When the reaction Si-H* + Si2Cl6 → Si-Si(SiCl3)Cl2* + HCl (ligand exchange on a hydrogen-ended surface; SiCl3 = trichlorosilyl) on Si₀.₅Ge₀.₅(100)(2×1)-H with all dimer atoms singly H-terminated (slab model with a 1.22 nm² lateral cell) is calculated with r2SCAN+rVV10 (remark: one random arrangement of the alloy), the transition-state interatomic distance of the H–Cl bond made in the reaction is 1.89 Å, the R(Si-Si) in the transition-state geometry, new bond is 2.73 Å, the d(Si–H) at the TS (bond cleaved) is 1.73 Å, the d(Si–Cl) at the TS (bond cleaved) is 2.92 Å and the lower-bound estimate of the transition structure's imaginary frequency is 486 cm-1.
We ran RPBE on r2SCAN geometries on Li diffusing by the vacancy mechanism in TiB₂ (P6/mmm, #191) (substituting for Ti, as a complex with a vacant Ti site) (remark: not checked against measurements; may not be converged with the cell's size) and found that its solute–vacancy binding energy (positive = attractive) is -0.38 eV.
When the reaction O-Cu(acac)* + HCOOH → O-Cu(O2CH)* + Hacac (co-reactant's ligand exchange; following O-H* + Cu(acac)2 → O-Cu(acac)* + Hacac; the grafted Cu is bonded to one O of the surface) on hydroxylated α-cristobalite SiO₂(101) with 4.9 single silanols per nm² (slab model with a 1.63 nm² lateral cell) is calculated with r2SCAN+rVV10, the Bader charge of reacting Cu (TS) is 1.27 e and the Bader charge of reacting H (TS) is 0.65 e.
We ran DFT-HSE06 on vanadium (V, which isn't a vacancy) on Ti's site in anatase TiO2 (I41/amd) (net spin 1 μB at charge +2 and 0 μB at charge +1) (remark: the same atoms are lower as another defect; such barriers missed their lab check, and real ones can be far lower) and found that its classical electron capture barrier at charge +2 from the configuration coordinate diagram is 0.45 eV.
When a regular Si-Si bond with added H and NH2 near the interface of nitrided SiO2 on Si(001) (distance from interface 1 into the Si: 1.2 Å) is calculated with DFT-HSE06 (remark: one site in one model; this method missed its lab check), the isotropic Si-29 hyperfine coupling constant of the atom with the largest spin density, charge state +1 is -138.6 MHz.
We ran r2SCAN+rVV10 on ZrO₂:La,V (9.38 and 9.38 cat%, respectively) in the monoclinic P21/c phase (zero stress, one Zr₂₆La₃V₃O₆₄ special quasirandom structure (SQS)) (remark: not checked against measurements; the polar phase is strongly distorted) and found that its relative energy with respect to the ferroelectric Pca2_1 phase is 19.4 meV per formula unit.
We ran TASK on V_Ga near the interface of SiO₂ on the polar faces of GaN (GaN side of interface 1, the Ga-face (0001) of GaN facing SiO₂, 5.9 Å in, 4 N neighbours) (remark: one site in one model; one charge is only metastable; the defect moves or rebonds away from this site; the same calculation in HSE06 missed its lab check) and found that its +2/0 trap level above the GaN valence band edge is -0.15 eV.
We ran r2SCAN+rVV10 on a vacuum-separated HfO₂ (111) slab containing 2 cation planes and constructed from the non-centrosymmetric orthorhombic structure (space group Pca2_1) (c-axis polarization, substitution of 2 F for one O on both sides of the slab (4 per side, cell area 45 Å²)) (remark: not checked against measurements; it may have no barrier to the lower form; only metastable) and found that its mean bond length of F bound to 1 cation (at the polarization's negative face) is 1.88 Å, its mean Bader charge of F bound to 1 cation (at the polarization's negative face) is -0.64 e, its average M–F_2c bond length on the negative polar face is 2.08 Å, its average net Bader charge of F with 2 cation neighbors at the P− surface is -0.72 e, its average M–F_3c bond length on the negative polar face is 2.19 Å and its average net Bader charge of F with 3 cation neighbors at the P− surface is -0.76 e.
We ran r2SCAN+rVV10//rev-vdW-DF2 on the reaction NH3* → NH2* + H* on Ir(111) precovered with 2.5 Me-amd per nm² (1.61 nm² cell, Me-amd: N,N'-dimethylacetamidinate) (remark: the same calculation in rev-vdW-DF2 missed its lab check on clean surfaces' barriers; any barrier to entering the layer is left out) and found that its apparent activation energy relative to the gas-phase reactant is 0.19 eV.
When the P_Si–P_Si complex in Si₂N₂O (Cmc2₁, #36) (charge -2, atom: N with 1 P at 1.53 Å and 1 Si at 1.65 Å, 1.5 Å from the defect) is calculated with PBEsol ΔSCF on r2SCAN geometries (remark: such values missed their lab check), the N 1s core-level shift relative to the perfect crystal is -2.45 eV.
We ran r2SCAN+rVV10 on the ligand transfer O* + SO2Cl2 → O-SO2Cl* + Cl*, which hands Cl to a top Sc atom (originally bonded to 5 O) on bare (111) facet of bixbyite-structured Sc₂O₃ (periodic surface cell, 1.67 nm² in area) (remark: not checked against measurements) and found that its E_ads of the reactant prior to reaction (more negative = stronger binding) is -0.92 eV.
We ran rev-vdW-DF2//r2SCAN+rVV10 on the reaction AsH2* + H* → AsH* + H2(g) (elimination from an adsorbed fragment; the group's H leaves with the other site's H, and its As atom bonds to that site) at two bonded surface atoms (In-AsH2 and P-H) on otherwise clean InP(110) (1.47 nm² cell) (remark: not checked against measurements; the surface rearranged as it relaxed) and found that its ΔE_rxn (separated products) is 0.84 eV, its energy of reaction to the adsorbed products (desorption not included) is 0.80 eV and its energy required to desorb the gaseous product is 0.04 eV.